Simulation summary

lithium gallium sulfide (Pna21); r²SCAN (remark: signs depend on the cell's orientation); clamped-ion electro-optic coefficient r33 -1.79 pm/V; clamped-ion electro-optic coefficient r23 0.78 pm/V; clamped-ion electro-optic coefficient r51 0.85 pm/V; clamped-ion electro-optic coefficient r13 0.85 pm/V; clamped-ion electro-optic coefficient r42 0.75 pm/V